Task: estimate the r2SCAN+rVV10 result for Cs2NaSbCl6 (P4/mmm) (P4/mmm order with 67% unlike pairs) (remark: doubtful: it includes the strain energy of another functional's geometry).
Answer: energy relative to the Fm-3m order 33.98 meV/atom

Task: estimate the WC result for Ti6AgAu (P4/mmm) (P4/mmm ordered phase, 33% dissimilar pairs) (remark: doubtful: it includes the strain energy of another functional's geometry).
Answer: energy relative to the Fm-3m order 1.383 meV/atom

Q: What does DFT (LDA) give for VMn2Al (P42/mmc) (remark: doubtful: it includes the strain energy of another functional's geometry)?
A: The energy relative to the Fm-3m order is 35.88 meV/atom.

Q: What does DFT (PBE) give for Cs2NaBiI6 (P4/mmm) (P4/mmm ordered phase, 33% dissimilar pairs)?
A: The energy relative to the Fm-3m order is 46.53 meV/atom.